1. CaCu₂Si (R3m): r2SCAN meta-GGA interband ε2 (3 eV) 6.7, interband ε2 (5 eV) 6.5
2. Y₂MgIn (Fm3̄m): r2SCAN meta-GGA interband ε2 (3 eV) 13, interband ε2 (5 eV) 4.7
3. WNi₄Pt₄ (I4/mmm): r2SCAN meta-GGA interband ε2 (0.5 eV) 76, interband ε2 (0.75 eV) 65, interband ε2 (1 eV) 64, interband ε2 (1.25 eV) 53, interband ε2 (1.5 eV) 50, interband ε2 (2 eV) 40
4. Mg₄Pd₂CuAu (R3̄m): r2SCAN meta-GGA interband ε2 (0.5 eV) 45, interband ε2 (0.75 eV) 29, interband ε2 (1 eV) 15, interband ε2 (1.25 eV) 7.4, interband ε2 (1.5 eV) 4.5, interband ε2 (2 eV) 6.0
5. Sc₄ZrN₄ (I4/m): r2SCAN meta-GGA interband ε2 (3 eV) 4.5, interband ε2 (5 eV) 5.3
6. Sr₃Au₉Sn₂ (Immm): r2SCAN meta-GGA interband ε2 (0.5 eV) 59, interband ε2 (0.75 eV) 53, interband ε2 (1 eV) 57, interband ε2 (1.25 eV) 40, interband ε2 (1.5 eV) 28, interband ε2 (2 eV) 16
7. HfTaN (P4/nmm): r2SCAN meta-GGA interband ε2 (3 eV) 7.0, interband ε2 (5 eV) 8.2
8. Y2FeGa (P4/mmm): r2SCAN meta-GGA interband ε2 (3 eV) 15, interband ε2 (5 eV) 6.6
9. Zr₂Ni₁₂P₇ (P6̄): r2SCAN meta-GGA interband ε2 (0.5 eV) 99, interband ε2 (0.75 eV) 52, interband ε2 (1 eV) 37, interband ε2 (1.25 eV) 32, interband ε2 (1.5 eV) 23, interband ε2 (2 eV) 15
10. CoMnN₂ (I4̄2d): r2SCAN meta-GGA interband ε2 (0.5 eV) 71, interband ε2 (0.75 eV) 36, interband ε2 (1 eV) 20, interband ε2 (1.25 eV) 25, interband ε2 (1.5 eV) 24, interband ε2 (2 eV) 20
11. Ta₂Nb₅Mo (I4/mmm): r2SCAN meta-GGA interband ε2 (0.5 eV) 75, interband ε2 (0.75 eV) 24, interband ε2 (1 eV) 13, interband ε2 (1.25 eV) 12, interband ε2 (1.5 eV) 15, interband ε2 (2 eV) 20
12. TiNi5P (P4/mmm): r2SCAN meta-GGA interband ε2 (0.5 eV) 26, interband ε2 (0.75 eV) 38, interband ε2 (1 eV) 38, interband ε2 (1.25 eV) 42, interband ε2 (1.5 eV) 34, interband ε2 (2 eV) 32
13. La₂Pd₄Al₅ (Fmmm): r2SCAN meta-GGA interband ε2 (3 eV) 10, interband ε2 (5 eV) 8.0
14. AgZn₇ (Fm3̄m): r2SCAN meta-GGA interband ε2 (3 eV) 4.7, interband ε2 (5 eV) 2.3
15. Hf4Zn3Al (Pmm2): r2SCAN meta-GGA interband ε2 (0.5 eV) 52, interband ε2 (0.75 eV) 30, interband ε2 (1 eV) 22, interband ε2 (1.25 eV) 18, interband ε2 (1.5 eV) 15, interband ε2 (2 eV) 12
16. Sc4MnZn3 (P4/mmm): r2SCAN meta-GGA interband ε2 (3 eV) 11, interband ε2 (5 eV) 8.0
17. V₂B (Fddd): r2SCAN meta-GGA interband ε2 (0.5 eV) 63, interband ε2 (0.75 eV) 48, interband ε2 (1 eV) 37, interband ε2 (1.25 eV) 32, interband ε2 (1.5 eV) 31, interband ε2 (2 eV) 30
18. FeCo₅In₄ (P4/mmm): r2SCAN meta-GGA interband ε2 (0.5 eV) 27, interband ε2 (0.75 eV) 19, interband ε2 (1 eV) 21, interband ε2 (1.25 eV) 21, interband ε2 (1.5 eV) 22, interband ε2 (2 eV) 21
19. Ag5TeSe2 (I4/mmm): r2SCAN+rVV10 interband ε2 (3 eV) 9.3, interband ε2 (5 eV) 9.5
20. Lu₂RhIr (Fm3̄m): r2SCAN meta-GGA interband ε2 (3 eV) 6.0, interband ε2 (5 eV) 14
21. LiSrPdP₂ (I4̄m2): r2SCAN meta-GGA interband ε2 (0.5 eV) 6.1, interband ε2 (0.75 eV) 7.6, interband ε2 (1 eV) 5.6, interband ε2 (1.25 eV) 4.7, interband ε2 (1.5 eV) 5.2, interband ε2 (2 eV) 8.4
22. Cu₅Au₄Al (P1̄): r2SCAN meta-GGA interband ε2 (0.5 eV) 110, interband ε2 (0.75 eV) 45, interband ε2 (1 eV) 17, interband ε2 (1.25 eV) 8.6, interband ε2 (1.5 eV) 5.2, interband ε2 (2 eV) 5.3
23. Y₂PdAl (P4/mmm): r2SCAN meta-GGA interband ε2 (0.5 eV) 58, interband ε2 (0.75 eV) 20, interband ε2 (1 eV) 18, interband ε2 (1.25 eV) 16, interband ε2 (1.5 eV) 14, interband ε2 (2 eV) 14
24. Mg2CuAu9 (P4/mmm): r2SCAN meta-GGA interband ε2 (0.5 eV) 93, interband ε2 (0.75 eV) 31, interband ε2 (1 eV) 13, interband ε2 (1.25 eV) 7.3, interband ε2 (1.5 eV) 4.8, interband ε2 (2 eV) 3.4